DFT results

Q: What does DFT-r2SCAN give for an O atom (bonded to 3 Ga; 2.86 Å from the defect) at interstitial H (charge +1; as a hydroxyl; nearest metals Ga at 2.4 Å, Ga at 2.7 Å, Zn at 2.7 Å, Ga at 2.8 Å and Ga at 3.2 Å) in amorphous InGaZnO4 (a-InGaZnO4) (remark: not checked against measurements; a learned potential made the glass; includes a lasting rearrangement of the glass; without the cell's charged background, about 0.2 eV higher per unit of positive charge; with the core hole its sign may differ)?
A: The O 1s binding energy shift without final-state effects, relative to the O average in the defect-free film is -0.01 eV and the initial-state oxygen 1s core-electron binding energy minus that of the same atom without the defect is -0.09 eV.